Calculated properties

| crystal | space group | system | functional | remark | result |
|---|---|---|---|---|---|
| Rb2Mn3O4 | P-1 | - | r2SCAN | not the ground state | calculated largest gap near E_F 0.201 eV; calculated gap between the highest occupied and lowest unoccupied levels 0.201 eV |
| SrPt2CuGa | I-4m2 | - | MS-PBEl | - | DOS within ~0.2 eV of E_F 0.427 states/eV per atom |
| Au2Cu13 | P-1 | Ag substituting for Au, 1 in 4 | SevenNet-l3i5 (machine-learned potential) | - | ΔE_sub 0.4 eV |
| MgZnO2 | Pmc2_1 | neutral Mg_i, 32-atom simulation cell, with respect to the elemental phases | r2SCAN | - | energy of formation 1.8 eV |
| BeAcGeH | P3m1 | neutral V_Ge, 36-atom simulation cell, with respect to the elemental phases | HSE06 | doubtful: it includes the strain energy of another functional's geometry | energy of formation 3.9 eV |
| WCu4Al3 | P4/mmm | (110) surface, 9.7 Å film | r2SCAN | doubtful | DOS within ~0.2 eV of E_F 0.260 states/eV per atom |
| Hf3TiP4(11-20) slab | P3m1 | d_slab = 7.2 Å | r2SCAN+SOC | doubtful: it includes the strain energy of another functional's geometry | surface energy per unit area 1.8 J/m^2 |
| Nb5S2 | P-1 | neutral V_Nb (13-fold site), 28 atoms per supercell | HISS | - | DOS within ~0.4 eV of E_F 0.478 states/eV per atom |
| CoCrO4 | Cmcm | (110) surface, 8.9 Å film | PBEsol | doubtful | surface energy per unit area 1.5 J/m^2 |
| Ba2Ti6O13 | C2/m | La_Ti (site 3 of 3), substitution level 1/12 | HSE06 | - | ΔE_sub 0.3 eV |
| GaAl3N3P | Cm | Si_Al (site 3 of 6), substitution level 1/12 | MACE-MPA-0 (machine-learned potential) | - | ΔE_sub 1.3 eV |
| InGa3Al2N6 | Pmm2 | - | HSE06 | - | calculated largest gap near E_F 2.686 eV; calculated gap between the highest occupied and lowest unoccupied levels 2.686 eV |
| YTiGe | I4/mmm | neutral Ge-on-Ti antisite, 30-atom cell, from the pure elements | r2SCAN | - | energy of formation 0.6 eV |
| Ta2Nb2MoSe10 | R3m | neutral Ta vacancy (site 2 of 2), 45-atom cell, from the pure elements | vdW-DF | doubtful: it includes the strain energy of another functional's geometry | energy of formation 3.5 eV |
| Y2HfIr3 | P4/mmm | Pt substituting for Ir (12-fold site), 1 in 27 | r2SCAN | - | unit-cell edge length a 3.258 angstrom; c 10.81 angstrom; ⟨d_NN⟩ (dopant site, 12-fold coordination) 3.057 angstrom; volume change per atom 0.167 % |
| RhCoCu2Al6(11-20) slab | P3m1 | d_slab = 8.1 Å | r2SCAN | doubtful | DOS within ~0.2 eV of E_F 0.443 states/eV per atom |
| KSnFBr2 | P2_1/m | freestanding sheet, 2 layers thick | r2SCAN+D3(BJ) | - | directionally averaged hole effective mass (harmonic mean) 0.919 m0 |
| Lu2Ni2In(100) slab | P4/mbm | d_slab = 3.6 Å | r2SCAN+SOC | - | DOS within ~0.2 eV of E_F 0.653 states/eV per atom |
| CrPd4(001) slab | I4/m | d_slab = 7.7 Å | r2SCAN | not the ground state | surface energy per unit area 1.7 J/m^2 |
| In2F3 | C2/m | - | r2SCAN | - | closest atom–atom distance 2.180 angstrom |
| MgGePAs | I2_12_12_1 | - | MGGAC | - | directionally averaged hole effective mass (harmonic mean) 0.333 m0 |
| As2O3 | P21 | sheet, 2 layers | rVV10 | doubtful | electron affinity χ 2.7 eV |
| Ru5CoAl6 | P4/mmm | neutral N_i, 24-atom simulation cell, with respect to the elemental phases | MACE-MPA-0 (machine-learned potential) | - | energy of formation 0.9 eV |
| CrRu3(100) slab | Imm2 | d_slab = 5.3 Å | r2SCAN | doubtful: a missing or small moment may come from starting with too little spin, or none | distance between the top and bottom atomic planes of the slab 3.831 angstrom; closest atom–atom distance 2.297 angstrom |
| Sc2NbB6 | P6/mmm | C_B, doped with 5.56% carbon | r2SCAN | - | DOS within ~0.4 eV of E_F 0.141 states/eV per atom |
| BaNi4O8 | R-3m | - | MS2 | - | DOS within ~0.4 eV of E_F 0.424 states/eV per atom; spin polarization near the Fermi level 40.44 %; highest spin magnetic moment among all atomic sites 1.568 Bohr magnetons |
| V5Si | Cmmm | - | PBEsol | - | V/N 13 A^3/atom |
| La3RhPt2Sn3(10-10) slab | P-62m | d_slab = 6.6 Å | PBEsol | - | surface energy per unit area 1.3 J/m^2 |
| Hg2TeBr3 | P21/c | neutral Li interstitial, 24-atom cell, from the pure elements | r2SCAN+D3(BJ) | - | energy of formation -1.7 eV |
| Ta8Nb(110) slab | I4/mmm | d_slab = 20.9 Å | r2SCAN+SOC | - | DOS within ~0.2 eV of E_F 1.332 states/eV per atom |
| CsVMo2O8 | P-3 | W_Mo, substitution level 1/6 | HSE06 | doubtful: the cells may differ in a second way, such as a distortion that only some of them made, so their differences needn't come from the stated change | calculated largest gap near E_F 2.433 eV; calculated gap between the highest occupied and lowest unoccupied levels 2.433 eV |
| D019 Ti3Sn | P63/mmc | Pt substituting for Sn, 5.56% Pt | MS0 | doubtful: the average over energy may be far from the value at the Fermi level itself, and can even change the other way | DOS within ~0.4 eV of E_F 1.085 states/eV per atom |